Simulation summary

Compound, Space group, Method, Valence split off energy [eV]
MgBr2 (magnesium dibromide), P-3m1, r2SCAN + spin-orbit coupling, 0.55